{"compound": "LiAl2F7", "space_group": "C2/c", "method": "a fit to the RPA's screening (on r2SCAN's bands)", "inverse screening radius [Å⁻¹]": 1.51}
{"compound": "RbLaIn4I8", "space_group": "P1", "method": "a fit to the RPA's screening (on r2SCAN's bands)", "inverse screening radius [Å⁻¹]": 1.13}